DFT results

Formula, Symmetry, Case, experiment, Functional, Result
GaSi6P, R3m, -, -, HSE06, calculated direct band gap 0.56 eV; calculated E_g (with SOC) 0.53 eV
wurtzite BP, P63mc, interstitial H, -, "the study of a defect (r²SCAN, against HSE06's band edges)", "E_form (mid-gap Fermi level, growth conditions favoring the defect) 3.42 eV"
WPd2Te6, P-31m, -, -, rev-vdW-DF2, calculated band gap E_g 0.00 eV
(10-10) Tm2BaO4 surface, P-6, -, -, r2SCAN, γ_surf 0.98 J/m^2
MnCr8, I4/mmm, -, -, r2SCAN, bulk modulus K 82 GPa
HfPaO4, P2/c, -, -, HSE06, calculated direct band gap 2.68 eV
Ga11ScCu8Rb4O24, P2/m, -, -, HSE06, calculated band gap E_g 2.64 eV
(201) Zr4BN surface, C2/m, -, -, r2SCAN, γ_surf 1.90 J/m^2
CeSc3In4B8O24, R-3, -, -, HSE06, formation enthalpy -2.65 eV atom⁻¹
Li6Zn6SbO24As5, P1, neutral missing O atom, -, r2SCAN, change in total supercell magnetisation on introducing a vacancy 0.00 μ_B
(001) ZnPtBa surface, P4/nmm, -, -, r2SCAN, WF 1.95 eV
FeO, C2/c, -, "FeO (wustite, Fm-3m): bulk modulus 153 GPa (isothermal)", r²SCAN+U, bulk modulus K 165 GPa